Computed values

* Rb5AuP2 [No. 194]: r2SCAN+rVV10 minimum gold–phosphorus bond distance d_min 2.39 Å, minimum rubidium–phosphorus bond distance d_min 3.33 Å, minimum rubidium–gold bond distance d_min 3.38 Å
* MgPd2Bi [No. 123]: r²SCAN minimum magnesium–palladium bond distance d_min 2.77 Å, minimum palladium–bismuth bond distance d_min 3.00 Å
* V5(PO4)2(P2O7)2 [No. 14]: r2SCAN+U minimum phosphorus–oxygen bond distance d_min 1.50 Å, minimum vanadium–oxygen bond distance d_min 1.90 Å
* Rb3IrO6 [No. 128]: r²SCAN minimum iridium–oxygen bond distance d_min 1.85 Å, minimum rubidium–oxygen bond distance d_min 2.75 Å
* BaI2F8 [I-4]: r²SCAN minimum iodine–fluorine bond distance d_min 2.02 Å, minimum barium–fluorine bond distance d_min 2.66 Å
* Sr2MnCu3As4 [No. 115]: r²SCAN minimum copper–arsenic bond distance d_min 2.47 Å, minimum manganese–arsenic bond distance d_min 2.58 Å, minimum strontium–arsenic bond distance d_min 3.29 Å
* V5Zn [No. 65]: r²SCAN shortest V–V bond length 2.54 Å, minimum vanadium–zinc bond distance d_min 2.64 Å
* Pt3AgZn6 [No. 11]: r²SCAN minimum platinum–zinc bond distance d_min 2.62 Å, minimum silver–zinc bond distance d_min 2.70 Å
* Ba2FeOsO6 [R-3m]: r2SCAN+U minimum iron–oxygen bond distance d_min 1.96 Å, minimum osmium–oxygen bond distance d_min 1.96 Å, minimum barium–oxygen bond distance d_min 2.77 Å
* Sr3Pu2HfAs6 [C2/m]: r2SCAN+rVV10 minimum hafnium–arsenic bond distance d_min 2.77 Å, minimum plutonium–arsenic bond distance d_min 2.89 Å, minimum strontium–arsenic bond distance d_min 3.10 Å
* Rb2AgCuBr4Cl2 [No. 139]: r2SCAN+rVV10 minimum silver–chlorine bond distance d_min 2.44 Å, minimum copper–bromine bond distance d_min 2.44 Å, minimum rubidium–bromine bond distance d_min 3.63 Å
* TiSnS2 [No. 166]: r²SCAN minimum titanium–sulfur bond distance d_min 2.43 Å, minimum tin–sulfur bond distance d_min 2.81 Å
* V2RuPt [No. 12]: r²SCAN shortest V–V bond length 2.35 Å, minimum vanadium–ruthenium bond distance d_min 2.60 Å, minimum vanadium–platinum bond distance d_min 2.64 Å
* SrYAuS3 [No. 11]: r²SCAN minimum gold–sulfur bond distance d_min 2.52 Å, minimum yttrium–sulfur bond distance d_min 2.73 Å, minimum strontium–sulfur bond distance d_min 3.01 Å
* Sr2La3Co4FeO15 [R3m]: r2SCAN+U minimum cobalt–oxygen bond distance d_min 1.91 Å, minimum iron–oxygen bond distance d_min 1.93 Å, minimum lanthanum–oxygen bond distance d_min 2.65 Å, minimum strontium–oxygen bond distance d_min 2.71 Å
* NaTcRhP2 [I-4m2]: r²SCAN minimum rhodium–phosphorus bond distance d_min 2.33 Å, minimum technetium–phosphorus bond distance d_min 2.33 Å, minimum sodium–phosphorus bond distance d_min 3.12 Å
* Ba2CuGa [No. 160]: r2SCAN+rVV10 minimum copper–gallium bond distance d_min 2.59 Å, minimum barium–copper bond distance d_min 3.35 Å, minimum barium–gallium bond distance d_min 3.35 Å
* nickel digermanide [No. 64]: r²SCAN minimum nickel–germanium bond distance d_min 2.47 Å
* LaCoBN [No. 129]: r²SCAN minimum boron–nitrogen bond distance d_min 1.49 Å, minimum cobalt–boron bond distance d_min 2.10 Å, minimum lanthanum–nitrogen bond distance d_min 2.56 Å
* Ra2Os7O18 [No. 2]: r²SCAN minimum osmium–oxygen bond distance d_min 1.80 Å, minimum radium–oxygen bond distance d_min 2.76 Å
* La2YNi2 [No. 127]: r²SCAN shortest Ni–Ni bond length 2.67 Å, minimum lanthanum–nickel bond distance d_min 3.01 Å, minimum yttrium–nickel bond distance d_min 3.09 Å
* Na2UGeTe4 [P2/m]: r2SCAN+rVV10 minimum germanium–tellurium bond distance d_min 3.01 Å, minimum uranium–tellurium bond distance d_min 3.02 Å, minimum sodium–tellurium bond distance d_min 3.19 Å
* RaGa2Po4 [No. 97]: r2SCAN+rVV10 minimum gallium–polonium bond distance d_min 2.74 Å, minimum radium–polonium bond distance d_min 3.71 Å
* CsKWF6 [No. 163]: r2SCAN+U minimum tungsten–fluorine bond distance d_min 1.98 Å, minimum potassium–fluorine bond distance d_min 2.65 Å, minimum cesium–fluorine bond distance d_min 3.02 Å